First-principles data

We ran r2SCAN+rVV10 on a shorted capacitor of wurtzite Al0.67Sc0.33N (0001) between Ti-ended TiN(111) electrodes (8 cation planes thick, ordered alloy with zigzag chains of the rarer cation, rock-salt TiN strained to fit the film, single domain, with Si in place of all the outermost cations at its top interface, polarized away from the top interface, planes counted from the interface that the polarization points away from) (remark: not checked against measurements; the electrode is strained by up to 5.6%; an interface reacted) and found that its out-of-plane polar cation-anion offset in cation plane 1 is 1.09 Å, its out-of-plane polar cation-anion offset in cation plane 2 is 0.59 Å, its out-of-plane polar cation-anion offset in cation plane 3 is 0.57 Å, its out-of-plane polar cation-anion offset in cation plane 4 is 0.56 Å, its out-of-plane polar cation-anion offset in cation plane 5 is 0.57 Å and its out-of-plane polar cation-anion offset in cation plane 6 is 0.57 Å.
When a shorted PbZr0.5Ti0.5O3-based FeCAP (P4mm phase, (001) orientation) with Ni(001) electrodes (17 cation planes thick, ending in (Zr,Ti)O2, ordered alloy, fcc Ni strained to fit the film, abrupt single-domain model, planes counted from the interface that the polarization points away from) is calculated with r2SCAN+rVV10 (remark: not checked against measurements), the out-of-plane polar cation-anion offset in cation plane 1 is 0.29 Å, the out-of-plane polar cation-anion offset in cation plane 2 is 0.35 Å, the out-of-plane polar cation-anion offset in cation plane 3 is 0.30 Å, the out-of-plane polar cation-anion offset in cation plane 4 is 0.39 Å, the out-of-plane polar cation-anion offset in cation plane 5 is 0.30 Å and the out-of-plane polar cation-anion offset in cation plane 6 is 0.39 Å.
We ran r2SCAN+rVV10 on a shorted capacitor of wurtzite ZnO (0001) between Ta-ended TaC(111) electrodes (8 cation planes thick, rock-salt TaC strained to fit the film, single domain, planes counted from the interface that the polarization points away from) (remark: not checked against measurements; an interface reacted) and found that its out-of-plane polar cation-anion offset in cation plane 1 is 0.65 Å, its out-of-plane polar cation-anion offset in cation plane 2 is 0.68 Å, its out-of-plane polar cation-anion offset in cation plane 3 is 0.66 Å, its out-of-plane polar cation-anion offset in cation plane 4 is 0.65 Å, its out-of-plane polar cation-anion offset in cation plane 5 is 0.64 Å and its out-of-plane polar cation-anion offset in cation plane 6 is 0.64 Å.
We ran r2SCAN+rVV10 on a capacitor at V = 0 (film: wurtzite Ga0.67Sc0.33N (0001), both electrodes: HfN (111) with N termination) (8 cation planes thick, ordered alloy with zigzag chains of the rarer cation, rock-salt HfN strained to fit the film, abrupt single-domain model, planes counted from the interface that the polarization points away from) (remark: not checked against measurements; an electrode reconstructed) and found that its out-of-plane polar cation-anion offset in cation plane 1 is 0.51 Å, its out-of-plane polar cation-anion offset in cation plane 2 is 0.52 Å, its out-of-plane polar cation-anion offset in cation plane 3 is 0.54 Å, its out-of-plane polar cation-anion offset in cation plane 4 is 0.55 Å, its out-of-plane polar cation-anion offset in cation plane 5 is 0.55 Å and its out-of-plane polar cation-anion offset in cation plane 6 is 0.54 Å.
When a shorted capacitor of polar (Pca21) ZrO2 (111) between Ru(0001) electrodes (8 cation planes thick, hcp Ru strained to fit the film, abrupt single-domain model, polarization counted from cubic fluorite, planes counted from the interface that the polarization points away from) is calculated with r2SCAN+rVV10 (remark: not checked against measurements), the out-of-plane polar cation-anion offset in cation plane 1 is 0.16 Å, the out-of-plane polar cation-anion offset in cation plane 2 is 0.19 Å, the out-of-plane polar cation-anion offset in cation plane 3 is 0.18 Å, the out-of-plane polar cation-anion offset in cation plane 4 is 0.18 Å, the out-of-plane polar cation-anion offset in cation plane 5 is 0.18 Å and the out-of-plane polar cation-anion offset in cation plane 6 is 0.18 Å.
When a shorted capacitor of wurtzite Al0.67Sc0.33N (0001) on Mo(110) and under Al(111) (8 cation planes thick, ordered alloy with zigzag chains of the rarer cation, bcc Mo and fcc Al strained to fit the film, abrupt single-domain model, polarized away from the top interface, planes counted from the interface that the polarization points away from) is calculated with r2SCAN+rVV10 (remark: not checked against measurements; an electrode reconstructed), the out-of-plane polar cation-anion offset in cation plane 1 is 0.50 Å, the out-of-plane polar cation-anion offset in cation plane 2 is 0.52 Å, the out-of-plane polar cation-anion offset in cation plane 3 is 0.53 Å, the out-of-plane polar cation-anion offset in cation plane 4 is 0.52 Å, the out-of-plane polar cation-anion offset in cation plane 5 is 0.52 Å and the out-of-plane polar cation-anion offset in cation plane 6 is 0.52 Å.
When a polar Pca2_1 HfO2(111) slab between the (0001) faces of two ruthenium electrodes shorted together (10 cation planes thick, hcp Ru strained to fit the film, abrupt single-domain model, polarization counted from cubic fluorite, planes counted from the interface that the polarization points away from) is calculated with r2SCAN+rVV10 (remark: not checked against measurements), the out-of-plane polar cation-anion offset in cation plane 1 is 0.15 Å, the out-of-plane polar cation-anion offset in cation plane 2 is 0.18 Å, the out-of-plane polar cation-anion offset in cation plane 3 is 0.17 Å, the out-of-plane polar cation-anion offset in cation plane 4 is 0.17 Å, the out-of-plane polar cation-anion offset in cation plane 5 is 0.17 Å and the out-of-plane polar cation-anion offset in cation plane 6 is 0.17 Å.